Simulation summary

When monoclinic cerium tantalate is calculated with r2SCAN+U, the incompressibility is 145 GPa.
We ran DFT (r2SCAN) on Ag2Ti (P6/mmm) and found that its resistivity–mean free path product along the worst axis is 12.2 ×10⁻¹⁶ Ω m².
When sodium tantalum chloride (NaTaCl6) (P2_1/c) is calculated with r2SCAN+rVV10, the C46 is 0.4 GPa.
When BaC2Ru2 (Fddd) is calculated with DFT (r2SCAN), the ħω_p is 2.57 eV, the Fermi velocity vF (rms) is 4.10 ×10⁵ m/s, the ρ0λ product is 31.7 ×10⁻¹⁶ Ω m², the plasma frequency along the direction where it is lowest is 1.75 eV, the maximum Drude plasma frequency is 3.20 eV and the ρ × λ (best axis) is 20.1 ×10⁻¹⁶ Ω m².
When AgSiZr (P-6m2) is calculated with DFT (r2SCAN), the optical dielectric constant (real part, 633 nm) is 3.8 and the imaginary part of the relative permittivity at 633 nm is 19.
We ran DFT (r2SCAN) on Al5Sr4 (P6_3/mmc) and found that its imaginary part of the interband dielectric function at 0.5 eV is 48, its imaginary part of the interband dielectric function at 0.75 eV is 40, its imaginary part of the interband dielectric function at 1 eV is 30, its imaginary part of the interband dielectric function at 1.25 eV is 29, its imaginary part of the interband dielectric function at 1.5 eV is 21 and its imaginary part of the interband dielectric function at 2 eV is 20.
We ran DFT (r2SCAN) on Mo4Nb4W3 (C2/m) and found that its bare intraband plasma frequency ħω_p is 7.01 eV, its lowest unscreened intraband plasma energy over electric-field directions is 6.74 eV, its lowest plasmon excitation energy is 10.86 eV, its plasmonic quality factor −ε1/ε2 at 633 nm is 0.14, its total solar absorptance of an opaque surface is 33 % and its fraction of daylight transmitted by a 10-nm-thick film is 17 %.
We ran DFT (r2SCAN) on As2GeLi2 (P2_1/c) and found that its nearest-neighbour bond length d(Ge–As) is 2.38 Å and its nearest-neighbour bond length d(Li–As) is 2.55 Å.
When BaCsSe4U (Cmcm) is calculated with r2SCAN+rVV10, the largest sphere-integrated spin magnetisation is 1.29 μB.
We ran DFT (r2SCAN) on Li2Si2Sr3 (Pbcm) and found that its formation energy from the elements is -0.39 eV atom⁻¹.
When Mn3Si5 (P-4n2) is calculated with DFT (r2SCAN), the manganese 3d occupation number per atom is 6.2, the barycentre of the filled part of the Mn 3d band referenced to the Fermi energy is -1.98 eV, the silicon 3p occupation number per atom is 2.7 and the barycentre of the filled part of the Si 3p band referenced to the Fermi energy is -4.61 eV.
We ran r2SCAN shifted to the HSE06 gap on RbInW2O8 (P-3m1) and found that its long-wavelength refractive index is 1.73, its high-frequency dielectric constant is 3.00, its refractive index at 589 nm is 1.76, its optical anisotropy Δn in the long-wavelength limit is 0.041, its optical birefringence at 589 nm is 0.043 and its νd is 41.
We ran r2SCAN+U on Ce2Cl12Cs5 (C2/m) and found that its local magnetic moment on Ce is 0.54 μB.
When N2Zr3 (Immm) is calculated with DFT (r2SCAN), the imaginary part of the interband dielectric function at 0.5 eV is 34, the imaginary part of the interband dielectric function at 0.75 eV is 22, the imaginary part of the interband dielectric function at 1 eV is 22, the imaginary part of the interband dielectric function at 1.25 eV is 22, the imaginary part of the interband dielectric function at 1.5 eV is 24 and the imaginary part of the interband dielectric function at 2 eV is 24.
We ran DFT (r2SCAN) on LaNbPt2Sn2 (Pmn2_1) and found that its ratio of bulk to shear moduli (K/G) is 2.35, its longitudinal speed of sound is 4.17 km/s, its transverse acoustic velocity is 2.17 km/s, its Debye-averaged speed of sound is 2.43 km/s, its ΘD is 253 K and its κph,min is 0.58 W/m-K.
When K2O6PdPu (I4/mmm) is calculated with DFT (r2SCAN), the magnitude of the spin contribution to the palladium magnetic moment in the presence of SOC is 0.38 μB and the net spin moment with SOC is 0.91 μB per formula unit.
When Au4MnZn5 (P4/mmm) is calculated with DFT (r2SCAN), the volume is 15.4 Å^3/atom.
We ran DFT (r2SCAN) on MnIr3 (P63/mmc) and found that its nearest-neighbour bond length d(Mn–Ir) is 2.67 Å.
We ran DFT (r2SCAN) on LaZrZn2 (P4/mmm) (remark: metallic, and in good metals electrons carry most of the heat) and found that its ratio of bulk to shear moduli (K/G) is 2.28, its longitudinal speed of sound is 4.16 km/s, its transverse acoustic velocity is 2.19 km/s, its Debye-averaged speed of sound is 2.45 km/s, its ΘD is 260 K and its κph,min is 0.61 W/m-K.
We ran DFT (r2SCAN) on Rh3TaTi4 (P4/mmm) and found that its reflectance at 450 nm is 48 %, its reflectance at 550 nm is 48 %, its reflectance at 633 nm is 50 % and its reflectance at 650 nm is 51 %.
When AgCu2La2 (Cmmm) is calculated with DFT (r2SCAN), the absolute value of the nuclear quadrupole coupling constant of copper is 26.3 MHz, the position of the highest-frequency peak in the copper NQR spectrum is 13.2 MHz, the Vzz(Ag) is -8.66 ×10²¹ V/m² and the EFG asymmetry parameter η at the Ag site is 0.29.
We ran DFT (r2SCAN) on CaSi (P212121) and found that its b-axis hole effective mass is 0.74 m_e, its effective mass of holes in the a direction is 0.86 m_e and its hole effective mass along [001] is 1.1 m_e.
When GdBr3·6H2O (P2/c) is calculated with r2SCAN+rVV10, the energy separation between the spin-up and spin-down valence band maxima is 0.01 eV and the absolute difference between majority- and minority-spin CBM energies is 0.97 eV.
When Zn3(TeO3)2Cl2 (C2/m) is calculated with r2SCAN+rVV10 shifted to the HSE06 gap, the n at 589 nm along the indicatrix axis 41° from the crystallographic c axis is 1.88, the refractive index at 589 nm for light polarized along b is 1.98 and the RI at 589 nm (vibration direction 22° from a) is 2.02.